Within r2SCAN+rVV10, LiSn₃ (space group #139) is found to have a net magnetization of 0.0 μ_B/atom.
Within r2SCAN+rVV10, the (001) surface of MgOs3B4 (space group Cmcm) is found to have a specific surface energy of 2.9 J/m².